{"formula": "ZrVP", "sg": "P6̄2m, hexagonal", "xc": "r²SCAN", "DOS within ~0.2 eV of E_F [states/eV per atom]": 0.293, "spin polarisation near the Fermi level [%]": -19.70, "highest spin magnetic moment among all atomic sites [Bohr magnetons]": 1.380}